Within transition-state theory on HSE06-D3(BJ)//r²SCAN+rVV10, the reaction O-H* + hexyne → O-(hexyne·H)* (hexyne = 3-hexyne) on methylated a-SiO2 (SiOCH model) with 2.8 Si-CH3 and 1.4 OH per nm² (10 Pa gas pressure, 1.45 nm² cell) (remark: r2SCAN+rVV10 missed its lab check on sticking probabilities; one patch of a glass that a learned potential made; the slab may have a lower form) is found to have an Arrhenius activation energy of the surface reaction starting from the adsorbed state at 250 °C of 2.05 eV, a base-10 logarithm of the unimolecular rate constant from the adsorbed state in s⁻¹ at 250 °C of -8.2, a log10 of the back-reaction rate constant in s⁻¹ at 250 °C of -14.2 and a log10 of the probability of reaction per gas-surface collision at 250 °C of -17.7.